Simulation summary

Compound & Space group & Method & Hyperbolic spectral bandwidth Δ(ħω) [eV] & Average imaginary part of the interband relative permittivity (800–2500 nm) \\
\hline
Zn₁₁Yb₃ & Immm & r2SCAN & 0.00 & 57 \\
Al₂Au₂La & I4/mmm & r2SCAN & 0.00 & 28 \\